Simulation summary

With r²SCAN+rVV10, we obtain for a 5-atom titanium cluster supported on β-Si₃N₄(101̄0) bearing 4.5 NH₂ and 4.5 NH per square nanometre (most favorable lying-down configuration) (remark: may include a change of the surface itself; the flat form isn't level) a shortest Ti-Ti distance within the cluster of 2.39 Å, a shortest distance to a surface H atom of 2.01 Å, a net Bader charge on the cluster of 0.70 e, a net Hirshfeld spin moment on the cluster of 3.8 μB and an adhesion energy against the free cluster frozen in this shape (positive if bound) of 3.65 eV.